formula & symmetry & functional & volume-specific absorption cross-section σ_abs/V of a small sphere in H₂O (400–700 nm) [μm²/μm³] & volume-specific absorption cross-section σ_abs/V of a small sphere in H₂O (700–1350 nm) [μm²/μm³] \\
\hline
ordered Mn₃Ge₀.₅Si₀.₅ & #123 & DFT-r2SCAN & 14 & 4.4 \\
Cu2TeS & R3m & DFT-r2SCAN & 52 & 6.2 \\
In₄Ni₂MgCa & #38 & DFT-r2SCAN & 15 & 5.7 \\
AlSc₂ & #194 & DFT-r2SCAN & 18 & 5.7 \\
WTi₃B₄ & #6 & DFT-r2SCAN & 12 & 5.1 \\
Rh₂WMg & #123 & DFT-r2SCAN & 13 & 4.3 \\
In₅RuHf & #123 & DFT-r2SCAN & 12 & 6.6 \\
ZnMg₂La₃ & #123 & DFT-r2SCAN & 20 & 4.9 \\
CdHf₂ & #139 & DFT-r2SCAN & 13 & 4.6 \\
Sn₄Pt₂Sr₃ & #12 & DFT-r2SCAN & 16 & 3.8 \\
ScGa2Al6 & C2/m & DFT-r2SCAN & 6.0 & 1.9 \\
La3NiRh2In2Sn & Amm2 & DFT-r2SCAN & 15 & 5.0 \\
Rh₅VTi₂ & #55 & DFT-r2SCAN & 7.2 & 3.4 \\
Y2Pd5Sn2 & P4/mmm & DFT-r2SCAN & 19 & 4.0 \\
Dy3AlC & Pm-3m & DFT-r2SCAN & 11 & 4.9 \\
Zn₃SrAs₃ & #176 & r²SCAN+rVV10 & 4.6 & 13 \\
Al₂Ir & #63 & DFT-r2SCAN & 13 & 5.5 \\
Ag₃LaCa₂ & #123 & DFT-r2SCAN & 37 & 6.6 \\
Zn₂AuMg₄Ba & #166 & DFT-r2SCAN & 14 & 3.7 \\
TaAuTe₅ & #63 & r²SCAN+rVV10 & 18 & 5.3 \\
Ni2Zn2Ga & C2/m & DFT-r2SCAN & 17 & 5.9 \\
Sc2Mo3Si4 & P21/c & DFT-r2SCAN & 13 & 4.6 \\
V₂AsN & #194 & DFT-r2SCAN & 14 & 3.5 \\
Ta2Nb3Mo & Cmmm & DFT-r2SCAN & 12 & 4.9 \\
Ti₂HfC₃ & #164 & DFT-r2SCAN & 13 & 6.2 \\
ZnPt₄Sr₂As₃ & #115 & DFT-r2SCAN & 22 & 7.8 \\
Sn₂PtRhSr & #129 & DFT-r2SCAN & 27 & 4.7 \\
Pt₃Sr₄Si & #25 & DFT-r2SCAN & 19 & 6.6 \\
Hf₆C₃ON₂ & #12 & DFT-r2SCAN & 37 & 4.5 \\
InPd₂Mg & #63 & DFT-r2SCAN & 36 & 2.0 \\
PdHo₂Ge₆ & #38 & DFT-r2SCAN & 13 & 3.8 \\
Sc₄PTe₃ & #65 & DFT-r2SCAN & 14 & 10 \\